| crystal | symmetry | case | theory | remark | result |
|---|---|---|---|---|---|
| Y2NiPdAs2 | Pmc2_1 | +1.6% strain along [010], no Poisson relaxation | PET-OMAD-S (machine-learned potential) | - | energy relative to the unstrained cell 3.119 meV/atom; uniaxial stress, positive in tension 3.226 GPa |
| Zr2FePd | P4/mmm | parallel (FM) spin order | LDA | doubtful | volume 16.3 Å³/atom |
| cubic Laves phase ScAl2 | - | - | MACE-MPA-0 (machine-learned potential) | - | volume 18.3 Å³/atom |
| Y4IrO3 | Cmmm | - | r²SCAN | - | density of states within about 0.2 eV of the Fermi level 0.591 states/eV per atom |
| CaMg2Pt | Cmcm | - | HSE | - | calculated band gap 0.00 eV |
| Ba2ScNbO6 | Amm2 | -1.5% isotropic strain within the (010) plane | GGA-PBEsol | - | longest distance from Ba to its first shell of neighbours 3.012 Å; strain normal to the (010) plane 0.912 % |
| FeGa2Al6 | P-62m | parallel (FM) spin order | LDA | - | volume 15.0 Å³/atom |
| MnRh2In | P4/mmm | - | AM05 | - | net magnetic moment 1.10 μB/atom |